DFT results

PBE0-D3(BJ) gives gaseous ZrF (remark: a ground state's spin is unsure) a coordination bond length Zr-F, central atom to ligand of 1.853 angstrom, an IAO atomic charge at the Zr center of 0.42 e and a q(Zr) of the central atom from Bader analysis of 0.70 e.
ωB97X-D3(BJ) gives the metathesis reaction ZrF4 + SiH2Cl2 → ZrClF3 + SiH2ClF in the gas phase a length of the reacting Zr–F bond in the first reactant of 1.90 angstrom, a BO_Mayer(Zr–F) of the reacting bond in reactant 1 of 0.92, a q_Hirshfeld(Zr) in the first reactant of 1.06 e, a r(Si-Cl) for the reacting bond of reactant 2 of 2.04 angstrom, a MBO of the reacting Si–Cl bond in reactant 2 of 1.18 and a Hirshfeld partial charge on the Si atom of the second reactant of 0.35 e.